an O vacancy in amorphous InGaZnO4 (cooled at 3 K/ps) (168-atom sample no. 8) was studied in r²SCAN + transition-state theory (remark: a learned potential made the glass; not checked against measurements; corrected for the glass's own relaxation), where its lg(D / cm² s⁻¹) at 100 °C, Fermi level at EC, with trapping at charge 0 equals -23.5, its lg(D / cm² s⁻¹) at 200 °C, Fermi level at EC, with trapping at charge 0 equals -18.9, its lg(D / cm² s⁻¹) at 300 °C, Fermi level at EC, with trapping at charge 0 equals -15.9 and its lg(D / cm² s⁻¹) at 400 °C, Fermi level at EC, with trapping at charge 0 equals -13.8.

a-Ga2O3:H_i (180-atom cell, configuration 8) was studied in HSE06 + transition-state theory with r²SCAN prefactors (remark: a learned potential made the glass; the activation energy is too high, to judge by measurements), where its common logarithm of the defect's diffusion coefficient in cm² s⁻¹, charge state +1, 100 °C equals -19.1, its common logarithm of the defect's diffusion coefficient in cm² s⁻¹, charge state +1, 200 °C equals -15.5, its common logarithm of the defect's diffusion coefficient in cm² s⁻¹, charge state +1, 300 °C equals -13.1 and its common logarithm of the defect's diffusion coefficient in cm² s⁻¹, charge state +1, 400 °C equals -11.4.

Within HSE06 (relaxed in HSE06) + transition-state theory with r²SCAN prefactors, an O vacancy in amorphous In-Ga-Zn oxide (In:Ga:Zn = 1:1:4) (156-atom sample no. 1) (remark: a learned potential made the glass; not checked against measurements; the highest saddle's energy is only estimated) is found to have a common logarithm of the defect's diffusion coefficient in cm² s⁻¹, charge state +2, 100 °C of -24.2, a common logarithm of the defect's diffusion coefficient in cm² s⁻¹, charge state +2, 200 °C of -19.4, a common logarithm of the defect's diffusion coefficient in cm² s⁻¹, charge state +2, 300 °C of -16.3 and a common logarithm of the defect's diffusion coefficient in cm² s⁻¹, charge state +2, 400 °C of -14.1.

Within DD-PBE0 + transition-state theory with r²SCAN prefactors, V_O defect in amorphous In-Ga-Zn oxide, In/Ga/Zn = 4/2/3 (sample mean) (remark: a learned potential made the glass; not checked against measurements) is found to have a common logarithm of the defect's diffusion coefficient in cm² s⁻¹, charge state +2, 100 °C of -20.2, a common logarithm of the defect's diffusion coefficient in cm² s⁻¹, charge state +2, 200 °C of -16.1, a common logarithm of the defect's diffusion coefficient in cm² s⁻¹, charge state +2, 300 °C of -13.5 and a common logarithm of the defect's diffusion coefficient in cm² s⁻¹, charge state +2, 400 °C of -11.6.

interstitial H in amorphous In-Ga-Zn oxide (In:Ga:Zn = 1:2:1) (171-atom sample no. 5) was studied in HSE06 (relaxed in HSE06) + transition-state theory with r²SCAN prefactors (remark: a learned potential made the glass; the activation energy is too high, to judge by measurements; the highest saddle's energy is only estimated), where its common logarithm of the defect's diffusion coefficient in cm² s⁻¹, charge state +1, 100 °C equals -16.7, its common logarithm of the defect's diffusion coefficient in cm² s⁻¹, charge state +1, 200 °C equals -13.5, its common logarithm of the defect's diffusion coefficient in cm² s⁻¹, charge state +1, 300 °C equals -11.5 and its common logarithm of the defect's diffusion coefficient in cm² s⁻¹, charge state +1, 400 °C equals -10.0.

V_O defect in amorphous In-Ga-Zn oxide, In/Ga/Zn = 1/3/2 (168-atom cell, configuration 2) was studied in HSE06 (relaxed in HSE06) + transition-state theory with r²SCAN prefactors (remark: a learned potential made the glass; not checked against measurements), where its common logarithm of the defect's diffusion coefficient in cm² s⁻¹, charge state +2, 100 °C equals -27.4, its common logarithm of the defect's diffusion coefficient in cm² s⁻¹, charge state +2, 200 °C equals -21.7, its common logarithm of the defect's diffusion coefficient in cm² s⁻¹, charge state +2, 300 °C equals -18.1 and its common logarithm of the defect's diffusion coefficient in cm² s⁻¹, charge state +2, 400 °C equals -15.5.

Within HSE06 (relaxed in HSE06) + transition-state theory with r²SCAN prefactors, O vacancy in amorphous In–Ga–O with a cation ratio In:Ga of 3:1 (180-atom cell, configuration 5) (remark: a learned potential made the glass; not checked against measurements; corrected for the glass's own relaxation) is found to have a common logarithm of the defect's diffusion coefficient in cm² s⁻¹, charge state +2, 100 °C of -21.9, a common logarithm of the defect's diffusion coefficient in cm² s⁻¹, charge state +2, 200 °C of -17.4, a common logarithm of the defect's diffusion coefficient in cm² s⁻¹, charge state +2, 300 °C of -14.5 and a common logarithm of the defect's diffusion coefficient in cm² s⁻¹, charge state +2, 400 °C of -12.5.

Within DD-PBE0 + transition-state theory with r²SCAN prefactors, V_O defect in amorphous In-Ga-Zn oxide, In/Ga/Zn = 3/1/1 (168-atom cell, configuration 3) (remark: a learned potential made the glass; not checked against measurements; the highest saddle's energy is only estimated) is found to have a lg(D / cm² s⁻¹) at 100 °C, Fermi level at EC, with trapping at charge 0 of -22.1, a lg(D / cm² s⁻¹) at 200 °C, Fermi level at EC, with trapping at charge 0 of -17.3, a lg(D / cm² s⁻¹) at 300 °C, Fermi level at EC, with trapping at charge 0 of -14.3 and a lg(D / cm² s⁻¹) at 400 °C, Fermi level at EC, with trapping at charge 0 of -12.2.

Within HSE06 + transition-state theory with r²SCAN prefactors, V_O defect in amorphous In-Ga-Zn oxide, In/Ga/Zn = 3/2/1 (sample mean) (remark: a learned potential made the glass; not checked against measurements) is found to have a lg(D / cm² s⁻¹) at 100 °C, Fermi level at EC, with trapping at charge 0 of -19.6, a lg(D / cm² s⁻¹) at 200 °C, Fermi level at EC, with trapping at charge 0 of -15.6, a lg(D / cm² s⁻¹) at 300 °C, Fermi level at EC, with trapping at charge 0 of -13.1 and a lg(D / cm² s⁻¹) at 400 °C, Fermi level at EC, with trapping at charge 0 of -11.3.

Within DD-PBE0 + transition-state theory with r²SCAN prefactors, an O vacancy in amorphous In-Ga-Zn oxide (In:Ga:Zn = 2:1:2) (161-atom sample no. 5) (remark: a learned potential made the glass; not checked against measurements; corrected for the glass's own relaxation) is found to have a common logarithm of the defect's diffusion coefficient in cm² s⁻¹, charge state +2, 100 °C of -21.9, a common logarithm of the defect's diffusion coefficient in cm² s⁻¹, charge state +2, 200 °C of -17.8, a common logarithm of the defect's diffusion coefficient in cm² s⁻¹, charge state +2, 300 °C of -15.3 and a common logarithm of the defect's diffusion coefficient in cm² s⁻¹, charge state +2, 400 °C of -13.5.

V_O defect in amorphous In-Ga-Zn oxide, In/Ga/Zn = 5/1/6 (sample mean) was studied in HISS + transition-state theory with r²SCAN prefactors (remark: a learned potential made the glass; not checked against measurements), where its lg(D / cm² s⁻¹) at 100 °C, Fermi level at EC, with trapping at charge 0 equals -19.6, its lg(D / cm² s⁻¹) at 200 °C, Fermi level at EC, with trapping at charge 0 equals -15.7, its lg(D / cm² s⁻¹) at 300 °C, Fermi level at EC, with trapping at charge 0 equals -13.1 and its lg(D / cm² s⁻¹) at 400 °C, Fermi level at EC, with trapping at charge 0 equals -11.4.

H at an interstitial site in amorphous In-Ga oxide (In:Ga = 1:1 at. ratio) (180-atom cell, configuration 1) was studied in r²SCAN + transition-state theory (remark: a learned potential made the glass; the activation energy is too high, to judge by measurements), where its common logarithm of the defect's diffusion coefficient in cm² s⁻¹, charge state +1, 100 °C equals -19.8, its common logarithm of the defect's diffusion coefficient in cm² s⁻¹, charge state +1, 200 °C equals -16.0, its common logarithm of the defect's diffusion coefficient in cm² s⁻¹, charge state +1, 300 °C equals -13.5 and its common logarithm of the defect's diffusion coefficient in cm² s⁻¹, charge state +1, 400 °C equals -11.7.

Within HSE06 + transition-state theory with r²SCAN prefactors, V_O defect in amorphous In-Ga-Zn oxide, In/Ga/Zn = 1/3/6 (154-atom cell, configuration 2) (remark: a learned potential made the glass; not checked against measurements; corrected for the glass's own relaxation) is found to have a lg(D / cm² s⁻¹) at 100 °C, Fermi level at EC, with trapping at charge 0 of -25.3, a lg(D / cm² s⁻¹) at 200 °C, Fermi level at EC, with trapping at charge 0 of -20.1, a lg(D / cm² s⁻¹) at 300 °C, Fermi level at EC, with trapping at charge 0 of -16.7 and a lg(D / cm² s⁻¹) at 400 °C, Fermi level at EC, with trapping at charge 0 of -14.4.

O vacancy in amorphous In–Zn–O with a cation ratio In:Zn of 1:2 (156-atom cell, configuration 2) was studied in HSE06 + transition-state theory with r²SCAN prefactors (remark: a learned potential made the glass; not checked against measurements; corrected for the glass's own relaxation), where its common logarithm of the defect's diffusion coefficient in cm² s⁻¹, charge state +2, 100 °C equals -15.9, its common logarithm of the defect's diffusion coefficient in cm² s⁻¹, charge state +2, 200 °C equals -12.7, its common logarithm of the defect's diffusion coefficient in cm² s⁻¹, charge state +2, 300 °C equals -10.5 and its common logarithm of the defect's diffusion coefficient in cm² s⁻¹, charge state +2, 400 °C equals -9.1.

O vacancy in amorphous Ga–Zn–O with a cation ratio Ga:Zn of 2:1 (168-atom cell, configuration 4) was studied in HSE06 (relaxed in HSE06) + transition-state theory with r²SCAN prefactors (remark: a learned potential made the glass; not checked against measurements), where its lg(D / cm² s⁻¹) at 100 °C, Fermi level at EC, with trapping at charge 0 equals -30.2, its lg(D / cm² s⁻¹) at 200 °C, Fermi level at EC, with trapping at charge 0 equals -23.8, its lg(D / cm² s⁻¹) at 300 °C, Fermi level at EC, with trapping at charge 0 equals -19.7 and its lg(D / cm² s⁻¹) at 400 °C, Fermi level at EC, with trapping at charge 0 equals -16.8.

O vacancy in amorphous In–Ga–O with a cation ratio In:Ga of 1:5 (180-atom cell, configuration 5) was studied in HSE06 (relaxed in HSE06) + transition-state theory with r²SCAN prefactors (remark: a learned potential made the glass; not checked against measurements), where its lg(D / cm² s⁻¹) at 100 °C, Fermi level at EC, with trapping at charge 0 equals -27.5, its lg(D / cm² s⁻¹) at 200 °C, Fermi level at EC, with trapping at charge 0 equals -21.7, its lg(D / cm² s⁻¹) at 300 °C, Fermi level at EC, with trapping at charge 0 equals -17.9 and its lg(D / cm² s⁻¹) at 400 °C, Fermi level at EC, with trapping at charge 0 equals -15.3.

Within r²SCAN + transition-state theory, H at an interstitial site in amorphous In-Zn oxide (In:Zn = 2:1 at. ratio) (168-atom cell, configuration 7) (remark: a learned potential made the glass; the activation energy is too high, to judge by measurements) is found to have a common logarithm of the defect's diffusion coefficient in cm² s⁻¹, charge state +1, 100 °C of -18.7, a common logarithm of the defect's diffusion coefficient in cm² s⁻¹, charge state +1, 200 °C of -15.2, a common logarithm of the defect's diffusion coefficient in cm² s⁻¹, charge state +1, 300 °C of -12.9 and a common logarithm of the defect's diffusion coefficient in cm² s⁻¹, charge state +1, 400 °C of -11.3.

interstitial H in a non-crystalline In-Ga-Zn mixed oxide (In:Ga:Zn = 5:1:3 by moles of metal) (168-atom cell, configuration 6) was studied in HISS + transition-state theory with r²SCAN prefactors (remark: a learned potential made the glass; the activation energy is too high, to judge by measurements), where its common logarithm of the defect's diffusion coefficient in cm² s⁻¹, charge state +1, 100 °C equals -21.1, its common logarithm of the defect's diffusion coefficient in cm² s⁻¹, charge state +1, 200 °C equals -16.5, its common logarithm of the defect's diffusion coefficient in cm² s⁻¹, charge state +1, 300 °C equals -13.5 and its common logarithm of the defect's diffusion coefficient in cm² s⁻¹, charge state +1, 400 °C equals -11.5.

an O vacancy in amorphous In-Zn oxide (In:Zn = 1:3) (153-atom sample no. 7) was studied in HSE06 (relaxed in HSE06) + transition-state theory with r²SCAN prefactors (remark: a learned potential made the glass; not checked against measurements; corrected for the glass's own relaxation), where its common logarithm of the defect's diffusion coefficient in cm² s⁻¹, charge state +2, 100 °C equals -18.3, its common logarithm of the defect's diffusion coefficient in cm² s⁻¹, charge state +2, 200 °C equals -14.8, its common logarithm of the defect's diffusion coefficient in cm² s⁻¹, charge state +2, 300 °C equals -12.6 and its common logarithm of the defect's diffusion coefficient in cm² s⁻¹, charge state +2, 400 °C equals -11.1.

Within r²SCAN + transition-state theory, V_O defect in amorphous In-Ga-Zn oxide, In/Ga/Zn = 1/4/1 (174-atom cell, configuration 2) (remark: a learned potential made the glass; not checked against measurements) is found to have a lg(D / cm² s⁻¹) at 100 °C, Fermi level at EC, with trapping at charge 0 of -16.6, a lg(D / cm² s⁻¹) at 200 °C, Fermi level at EC, with trapping at charge 0 of -13.5, a lg(D / cm² s⁻¹) at 300 °C, Fermi level at EC, with trapping at charge 0 of -11.5 and a lg(D / cm² s⁻¹) at 400 °C, Fermi level at EC, with trapping at charge 0 of -10.1.

H at an interstitial site in amorphous Ga-Zn oxide (Ga:Zn = 1:1 at. ratio) (162-atom cell, configuration 6) was studied in DD-PBE0 + transition-state theory with r²SCAN prefactors (remark: a learned potential made the glass; the activation energy is too high, to judge by measurements), where its common logarithm of the defect's diffusion coefficient in cm² s⁻¹, charge state +1, 100 °C equals -18.4, its common logarithm of the defect's diffusion coefficient in cm² s⁻¹, charge state +1, 200 °C equals -14.9, its common logarithm of the defect's diffusion coefficient in cm² s⁻¹, charge state +1, 300 °C equals -12.7 and its common logarithm of the defect's diffusion coefficient in cm² s⁻¹, charge state +1, 400 °C equals -11.1.

Within r²SCAN + transition-state theory, H at an interstitial site in amorphous Ga-Zn oxide (Ga:Zn = 1:2 at. ratio) (156-atom cell, configuration 7) (remark: a learned potential made the glass; the activation energy is too high, to judge by measurements) is found to have a common logarithm of the defect's diffusion coefficient in cm² s⁻¹, charge state +1, 100 °C of -19.7, a common logarithm of the defect's diffusion coefficient in cm² s⁻¹, charge state +1, 200 °C of -15.7, a common logarithm of the defect's diffusion coefficient in cm² s⁻¹, charge state +1, 300 °C of -13.2 and a common logarithm of the defect's diffusion coefficient in cm² s⁻¹, charge state +1, 400 °C of -11.4.

Within DD-PBE0 + transition-state theory with r²SCAN prefactors, H at an interstitial site in amorphous In-Zn oxide (In:Zn = 1:5 at. ratio) (150-atom cell, configuration 1) (remark: a learned potential made the glass; the activation energy is too high, to judge by measurements) is found to have a common logarithm of the defect's diffusion coefficient in cm² s⁻¹, charge state +1, 100 °C of -18.0, a common logarithm of the defect's diffusion coefficient in cm² s⁻¹, charge state +1, 200 °C of -14.3, a common logarithm of the defect's diffusion coefficient in cm² s⁻¹, charge state +1, 300 °C of -12.0 and a common logarithm of the defect's diffusion coefficient in cm² s⁻¹, charge state +1, 400 °C of -10.3.

H at an interstitial site in amorphous In-Ga oxide (In:Ga = 1:2 at. ratio) (180-atom cell, configuration 7) was studied in r²SCAN + transition-state theory (remark: a learned potential made the glass; the activation energy is too high, to judge by measurements), where its common logarithm of the defect's diffusion coefficient in cm² s⁻¹, charge state +1, 100 °C equals -18.7, its common logarithm of the defect's diffusion coefficient in cm² s⁻¹, charge state +1, 200 °C equals -15.2, its common logarithm of the defect's diffusion coefficient in cm² s⁻¹, charge state +1, 300 °C equals -12.9 and its common logarithm of the defect's diffusion coefficient in cm² s⁻¹, charge state +1, 400 °C equals -11.3.

Within DD-PBE0 + transition-state theory with r²SCAN prefactors, V_O defect in amorphous In-Ga-Zn oxide, In/Ga/Zn = 10/1/1 (177-atom cell, configuration 4) (remark: a learned potential made the glass; not checked against measurements; a lower path may be missing) is found to have a common logarithm of the defect's diffusion coefficient in cm² s⁻¹, charge state +2, 100 °C of -18.5, a common logarithm of the defect's diffusion coefficient in cm² s⁻¹, charge state +2, 200 °C of -14.9, a common logarithm of the defect's diffusion coefficient in cm² s⁻¹, charge state +2, 300 °C of -12.7 and a common logarithm of the defect's diffusion coefficient in cm² s⁻¹, charge state +2, 400 °C of -11.1.

Within HSE06 (relaxed in HSE06) + transition-state theory with r²SCAN prefactors, V_O defect in amorphous In-Ga-Zn oxide, In/Ga/Zn = 1/1/2 (162-atom cell, configuration 1) (remark: a learned potential made the glass; not checked against measurements; corrected for the glass's own relaxation) is found to have a lg(D / cm² s⁻¹) at 100 °C, Fermi level at EC, with trapping at charge 0 of -19.9, a lg(D / cm² s⁻¹) at 200 °C, Fermi level at EC, with trapping at charge 0 of -15.6, a lg(D / cm² s⁻¹) at 300 °C, Fermi level at EC, with trapping at charge 0 of -13.1 and a lg(D / cm² s⁻¹) at 400 °C, Fermi level at EC, with trapping at charge 0 of -11.5.

Within r²SCAN + transition-state theory, V_O defect in amorphous In-Ga-Zn oxide, In/Ga/Zn = 2/1/3 (sample mean) (remark: a learned potential made the glass; not checked against measurements) is found to have a common logarithm of the defect's diffusion coefficient in cm² s⁻¹, charge state +2, 100 °C of -19.2, a common logarithm of the defect's diffusion coefficient in cm² s⁻¹, charge state +2, 200 °C of -15.4, a common logarithm of the defect's diffusion coefficient in cm² s⁻¹, charge state +2, 300 °C of -12.9 and a common logarithm of the defect's diffusion coefficient in cm² s⁻¹, charge state +2, 400 °C of -11.2.

O vacancy in amorphous Ga–Zn–O with a cation ratio Ga:Zn of 5:1 (174-atom cell, configuration 1) was studied in HSE06 + transition-state theory with r²SCAN prefactors (remark: a learned potential made the glass; not checked against measurements; corrected for the glass's own relaxation; a lower path may be missing), where its common logarithm of the defect's diffusion coefficient in cm² s⁻¹, charge state +2, 100 °C equals -27.6, its common logarithm of the defect's diffusion coefficient in cm² s⁻¹, charge state +2, 200 °C equals -22.1, its common logarithm of the defect's diffusion coefficient in cm² s⁻¹, charge state +2, 300 °C equals -18.5 and its common logarithm of the defect's diffusion coefficient in cm² s⁻¹, charge state +2, 400 °C equals -16.1.

Within r²SCAN + transition-state theory, V_O defect in amorphous In-Ga-Zn oxide, In/Ga/Zn = 2/3/1 (174-atom cell, configuration 6) (remark: a learned potential made the glass; not checked against measurements; a lower path may be missing) is found to have a lg(D / cm² s⁻¹) at 100 °C, Fermi level at EC, with trapping at charge 0 of -27.2, a lg(D / cm² s⁻¹) at 200 °C, Fermi level at EC, with trapping at charge 0 of -21.6, a lg(D / cm² s⁻¹) at 300 °C, Fermi level at EC, with trapping at charge 0 of -18.0 and a lg(D / cm² s⁻¹) at 400 °C, Fermi level at EC, with trapping at charge 0 of -15.4.